{"compound": "IrF4", "space_group": "Fdd2", "system": "at 600 K", "method": "r2SCAN", "median speed of heat-carrying phonons along the lowest-κ direction [km/s]": 1.1, "median relaxation time of heat-carrying phonons along the lowest-κ direction [ps]": 10}
{"compound": "KAuO2", "space_group": "#47", "system": "temperature: 600 K", "method": "r2SCAN", "median speed of heat-carrying phonons along the lowest-κ direction [km/s]": 1.3, "median relaxation time of heat-carrying phonons along the lowest-κ direction [ps]": 2.0}